Calculated properties

PBE predicts that KSbS2 (R-3m) has a bulk modulus B of 40 GPa.
r2SCAN predicts that a 2D form of WSeTe (remark: doubtful) has an IP of 4.75 eV.